Simulation summary

We ran LDA on Sc,Mo-codoped polar orthorhombic ZrO2 (Pca2₁) with 6.25% Sc and 3.12% Mo on the cation sites (cell and ions relaxed to zero stress, single Zr29Sc2MoO64 SQS cell) (remark: not checked against measurements) and found that its mean high-frequency relative permittivity is 5.63.